{"compound": "La atom inserted into amorphous Ni₆₀Nb₄₀", "system": "initially placed in the largest voids and relaxed, averaged over sites", "method": "r2SCAN", "remark": "a learned potential made the glass", "q_Bader(La) at the energy minimum [e]": 0.95, "La Bader volume at the local minimum [Å^3]": 18.7, "La magnetic moment at the energy minimum [Bohr magnetons]": 0, "shortest interatomic distance from La after relaxation [Å]": 2.52}
{"compound": "RuSi", "space_group": "Pm-3m", "system": "La on Ru's site", "method": "r2SCAN", "net Bader charge of lanthanum [e]": 0.82, "La site moment, m(La) [Bohr magnetons]": 0, "trace of the relaxation volume tensor [Å^3]": 22.1, "shortest lanthanum-silicon distance [Å]": 2.65, "shortest lanthanum-ruthenium distance [Å]": 2.80}